crystal  symmetry  system  theory  remark  result
gas-phase oxidative addition of SiH₂Cl₂ to Ir(acac) to give Ir(SiH₂Cl)(acac)Cl  -  acac: acetylacetonate  transition-state theory with Eckart tunneling on PBE0-D3(BJ)//ωB97X-D3(BJ)  the same calculation in ωB97M-V missed its lab check on rates; in ωB97M-V at 300 °C it's limited by collisions, so only an upper bound; overstated, as the saddle lies below the reactants; may be far slower at low pressure  log10 of the bimolecular rate constant in cm³/(molecule·s) at 100 °C (high-pressure limit) -9.6; log10 of the bimolecular rate constant in cm³/(molecule·s) at 200 °C (high-pressure limit) -9.5; log10 of the bimolecular rate constant in cm³/(molecule·s) at 300 °C (high-pressure limit) -9.5; log10 of the bimolecular rate constant in cm³/(molecule·s) at 400 °C (high-pressure limit) -9.5
monoclinic HfO₂  P2₁/c, No. 14  C–C complex (C_O–C_O), charge -2, on the O site with 4 Hf at 2.14 to 2.25 Å and the O site with 3 Hf at 2.04 to 2.14 Å, atom: C with 1 C at 1.55 Å and 4 Hf at 2.11 to 2.25 Å, part of the defect  r2SCAN meta-GGA  -  C Bader charge q (ground state) -1.43 e
amorphous WO3 with 4.1 OH per nm² (a model of tungsten's native oxide), carrying the product of Mo(CO)6 → Mo(CO)5* + CO  -  H2 adsorbed, at a gas pressure of 10 Pa, in a 1.46 nm² simulation cell  transition-state theory on optB88-vdW//r²SCAN+rVV10  not checked against measurements; one patch of a glass that a learned potential made; the precursor's own reaction is doubtful  log10 of the equilibrium site occupancy (fraction of sites) by the intact molecule at 250 °C, neglecting reactions -7.1
Bi-doped Si₃Ge (P-4m2, 2.08% of Si sites substituted, 7.5×10²⁰ cm⁻³)  -  ordered alloy, periodic array of neutral dopants, site beside 2 Si and 2 Ge, at the undoped r2SCAN lattice, site symmetry mm2, no spin-orbit coupling  LAK on r²SCAN geometries  not checked against measurements; another form is close in energy, and other methods may prefer it; the sampled k-points may miss some valleys  electron Fermi energy (E_F − E_c) with the donors replaced by host atoms and their electrons compensated by jellium 0.359 eV
the gas-phase reaction Cu(nacnac)(PEt3) → Cu(nacnac) + PEt3  -  nacnac: N,N'-dimethyl-2,4-pentanediiminato  r²SCAN-D4//PBE0-D3(BJ)  this method missed its lab check  bond dissociation enthalpy (BDE) at 298 K 169.1 kJ mol⁻¹
hafnon (HfSiO₄)  -  F–vacancy complex (F_O–V_O), most stable configuration of each charge state  r2SCAN meta-GGA  not checked against measurements  defect relaxation volume in charge state +1 at E_F = E_VBM -2.8 Å3; relaxation volume at charge +1, Fermi level at the bottom of the conduction band 1.2 Å3; change in formation energy per unit tensile biaxial strain in the (001) plane for charge state +1 with the Fermi level at the valence band maximum 44 meV/%; dE_f/dε for uniaxial stress ∥ [100] (ε > 0 in tension, q = +1, E_F = E_VBM, min. over orientations) -14 meV/%; maximum strain derivative of the defect formation energy over orientations, uniaxial tension along [100], charge state +1, Fermi level at the VBM 55 meV/%
amorphous indium gallium oxide with an atomic In:Ga ratio of 1:1  -  Ga atom (bonded to 4 O at 1.85 to 1.89 Å), pristine structure from quench run 3  HSE06 on r²SCAN geometries  such values missed their lab check; a learned potential made the glass  gallium-71 quadrupolar coupling C_Q 10.1 MHz
O-site Cl in amorphous In-Zn mixed oxide ([In]:[Zn] = 1:1)  -  at the oxygen site with four indium nearest neighbours at 2.10, 2.14, 2.17 and 2.18 Å prior to defect formation  HSE06 hybrid DFT  a learned potential made the glass; not checked against measurements; one site in one model  incorporation energy of ½Cl₂ into the O vacancy (initial charge 0, final charge +1, Fermi energy at the CBM, negative if exothermic) -1.55 eV; incorporation energy of ½Cl₂ into the O vacancy (initial charge +2, final charge +1, Fermi energy at the CBM, negative if exothermic) -0.91 eV
(Al, Ta) co-doped rutile TiO₂ with 2 Al and 2 Ta on Ti sites in 8 formula units  -  lowest arrangement found, stress-free, space group Imma, the ideal rutile cell's axes a ≤ b, single domain at 0 K and fixed strain  DFT (PBEsol)  the same calculation in r2SCAN+rVV10 missed its lab check; undoped rutile TiO2 comes out much too soft  secant permittivity along c between ±1 MV/cm 110; field-induced polarization at 1 MV/cm along the c axis 9.64 μC/cm2; stored energy density at 1 MV/cm along the c axis 4.63 J/cm³
cubic Ir  Fm3̄m, No. 225  interstitial H atom, additional low-lying site, H in 4-fold Ir coordination, offset by 1.67 Å from the nearest unrelaxed Ir position  RPBE on rescaled r²SCAN geometries  not checked against measurements  ΔE without ZPE vs. the lowest-energy r2SCAN site (H next to 6 Ir) 0.21 eV
GaN  -  O–vacancy complex (O_N–V_N), charge 0, atom: O with 4 Ga at 1.93 to 2.20 Å, part of the defect  HSE06 ΔSCF on r²SCAN geometries  such values missed their lab check  O 1s core-level shift with respect to O_N in the +1 charge state -1.11 eV
low-density non-crystalline InGaZnO₄ (mass density 5.24 g/cm³)  -  O atom (bonded to 1 In and 2 Zn at 1.92 to 2.04 Å), pristine structure from quench run 4  HSE06 on r²SCAN geometries  such values missed their lab check; a learned potential made the glass; the sign means little, as η is near 1  ¹⁷O quadrupole coupling constant (C_Q) -3.73 MHz
Ru(0001) with one fcc-bound H atom per top-layer Ru atom  -  C atom (in C9H24NO3Si, which has no bond to the surface; bonded to 2 H, O and C; 3.9 Å above the adsorbate-free surface's top heavy atom) of reacted (3-aminopropyl)triethoxysilane (turned into C9H24NO3Si (with H from the slab, with no bond to the surface)), at a coverage of 0.63/nm²  r²SCAN ΔSCF on r²SCAN+rVV10 geometries  its lab check passed, but had no case like this; other products may be lower; the hole is probably overscreened in this small cell  C 1s core-level binding energy (CLBE, Fermi-level reference, aligned to one measured peak) 286.71 eV
formerly bare AlN(101̄0) after exchanging 2.2 N per nm² for Br at 3 Br per N  -  reaction N(surface) + 3/2 Br2(g) → 3 Br(surface) + 1/2 N2(g), 0.93 nm² surface cell  rev-vdW-DF2//r²SCAN+rVV10  not checked against measurements  mean energy change of the reaction on going from zero to this coverage -4.98 eV
dissociation of Ti(CH₃C(CH₃)O)* into Ti* and CH₃C(CH₃)O* on Al-terminated Al₃Ti(110)  -  -  harmonic transition-state theory on rev-vdW-DF2  this method missed its lab check on barriers  log10(k_f/s⁻¹) at 200 °C -3.0; log10(k_f/s⁻¹) at 300 °C -0.3; log10(k_f/s⁻¹) at 400 °C 1.7; log10(k_rev/s⁻¹) at 300 °C, per site at unit coverages 8.9
gas-phase reaction ZrH4 + H2O → ZrH3(OH) + H2  -  -  ωB97M(2)//PBE0-D3(BJ)  not checked against measurements  ΔH(298 K) of reaction -208.6 kJ mol⁻¹
the first transition state in the aqueous cleavage of the Si-Cl bond of SiCl3-Cl by OH⁻  -  3 further explicit waters, etchant at 1 mol/L, associative path; at this point: Si-O forms and H transfer  ωB97M-V/SMD//B3LYP-D4  -  Si-Cl WBO (bond to leaving group) 0.81; IAO atomic charge at the Si centre 1.19 e; IAO charge q(Cl) of the leaving atom -0.36 e; WBI(Si–O, forming) 0.12
amorphous Ga2O3  -  O atom (bonded to 3 Ga; 1.80 Å from the defect) at an O vacancy holding two H (charge +2; as one H on metal and a hydroxyl; the missing O was bonded to 3 Ga; nearest metals Ga at 1.8 Å, Ga at 1.8 Å, Ga at 2.6 Å, Ga at 3.1 Å and Ga at 3.5 Å)  r2SCAN meta-GGA  not checked against measurements; a learned potential made the glass; without the cell's charged background, about 0.2 eV higher per unit of positive charge; with the core hole its sign may differ  O 1s binding energy shift without final-state effects, relative to the O average in the defect-free film 0.31 eV; change in the atom's initial-state O 1s binding energy on introducing the defect 0.44 eV
Ir(C₂H₄)₂* → Ir(C₂H₄)* + C₂H₄* reaction on silicon-terminated IrSi(011) (axes b < a < c)  -  -  harmonic transition-state theory on rev-vdW-DF2  this method missed its lab check on barriers; only an estimate, as no saddle converged  log10(k_f/s⁻¹) at 200 °C 2.0; log10(k_f/s⁻¹) at 300 °C 4.4; log10(k_f/s⁻¹) at 400 °C 6.0; log10(k_rev/s⁻¹) at 300 °C, per site at unit coverages 5.4
Cu₂O(100) with 5.6 bridging OH per 100 Å² (model for the native oxide on copper)  -  reaction HfCl4 → HfCl3* + Cl* at a full inhibitor layer of butanethiol (bound by BuSH + OH* → C4H9S* + H2O; 5.6 per nm²), 1.43 nm² supercell  r²SCAN+rVV10  not checked against measurements; from a constrained structure, not a true saddle  energy of the transition state with respect to the separated reactants 3.22 eV; transition-state energy relative to the adsorbed state 3.55 eV; increase in TS energy caused by the inhibitor, relative to the uninhibited surface, each at its best site 4.45 eV
Fe(CO)₂⁻ formation by electron attachment to gas-phase FeBr(CO)₂ with loss of a neutral bromine atom  -  -  r²SCAN-D4//ωB97X-D3(BJ)  not checked against measurements; a ground state's spin is unsure  E_th (thermochemical, 0 K) 2.61 eV
amorphous SiO₂ with 4.1 OH per 100 Å² of surface  -  RuO4 adsorbed on a full inhibitor layer of benzotriazole (bound by benzotriazole + OH* → C6H4N3* + H2O; 2.1 per nm²), less one molecule per cell,, 1.45 nm² supercell  r²SCAN+rVV10  one patch of a glass that a learned potential made; the reference layer relaxed to a lower form; the slab has a lower form  minimum Ru(molecule)–O(surface) distance 3.17 Å; precursor Ru height above the top non-hydrogen atom of the undisturbed layer -0.7 Å; net Bader charge of the adsorbed molecule -0.03 e
single Cs atom on unsupported 1H-phase MoS₂ monolayer with one Mo atom removed  -  adsorbed state, 80-atom supercell of the sheet  r²SCAN+rVV10  -  ε_HOMO relative to E_vac on the atom's side -4.52 eV; absolute LUMO level on the vacuum scale, atom side -4.22 eV
gas-phase dissociative ionization e⁻ + HNEt2 → CH3CHNHCH2CH3⁺ + H + 2 e⁻  -  parent molecule: diethylamine  PBE0-D3(BJ)//ωB97X-D3(BJ)  -  E_th (thermochemical, 0 K) 8.95 eV
adsorbed cyclo[CH(SiCl₂)CHCHCHCH] on the Si-terminated TaSi₂(101̄2) surface  -  -  r²SCAN+rVV10//rev-vdW-DF2  the same calculation in rev-vdW-DF2 missed its lab check  ΔE_form (ref. HCl(g), SiH₄(g), CH₄(g), H₂(g)) 3.10 eV
amorphous MoO3 with 4.1 OH per nm² (a model of molybdenum's native oxide)  -  MoO2Cl2 adsorbed on a full inhibitor layer of butylphosphonic acid (bound by BuPO3H2 + OH* → PC4H10O3* + H2O; 3.4 per nm²), less one molecule per cell,, 1.46 nm² cell  transition-state theory on rev-vdW-DF2//r²SCAN+rVV10  not checked against measurements; one patch of a glass that a learned potential made; the reference layer relaxed to a lower form; with estimated vibrations  log10 of the rate constant for non-dissociative desorption in s⁻¹ at 250 °C 13.0
gaseous MnI(CO)4⁻  -  doublet, anion of: tetracarbonyliodomanganese  ωB97X-D3(BJ)  -  ZPVE 0.938 eV
gas-phase reaction BiH2(iBu) → BiH2 + iBu  -  -  PBE0-D3(BJ)  -  Bi-L bond length in the reactant (L = leaving ligand, bound through C) 2.279 Å; total Wiberg-Mayer bond index to the leaving ligand 0.94; relaxed force constant of the dissociating bond 163 N/m; net Bader charge on the leaving group in the reactant -0.25 e; ΔE_elec for dissociation into unrelaxed fragments 239 kJ mol⁻¹
the gas-phase dissociative electron attachment e⁻ + TiCl(OH) → TiCl + OH⁻  -  -  PBE0-D3(BJ)//ωB97X-D3(BJ)  not checked against measurements  E_th (thermochemical, 0 K) 3.53 eV
CH₃CH(CH₃)CH₃ on β-Mo₂N(001) with both Mo and N atoms in the terminating layer  -  -  detailed balance with unit sticking on r²SCAN+rVV10//rev-vdW-DF2  the same calculation in rev-vdW-DF2 missed its lab check on binding energies  log10 of the desorption rate constant in s⁻¹ at 200 °C 8.8; log10 of the desorption rate constant in s⁻¹ at 300 °C 9.9; log10 of the desorption rate constant in s⁻¹ at 400 °C 10.6
elementary step Al(CH₃)₃Cl* → Al(CH₃)₃* + Cl* at the Al/Ir-terminated (110) surface of IrAl  -  -  rev-vdW-DF2  this method missed its lab check; further bonds break past the saddle  forward barrier E_a,fwd, referenced to the adsorbed reactant 0.16 eV
polar Pca2₁ phase of HfO₂ with 9.38 cat.% Co and compensating vacancies on 4.69% of O sites  -  cell and ions relaxed to zero stress, single Hf₂₉Co₃O₆₁ SQS cell, single-domain state, 1 along the long axis, 3 along P measured from the fluorite phase  r2SCAN meta-GGA  not checked against measurements  stiffness coefficient C11 335 GPa; stiffness coefficient C22 373 GPa; stiffness coefficient C33 376 GPa; stiffness coefficient C23 127 GPa; stiffness coefficient C13 111 GPa; stiffness coefficient C12 135 GPa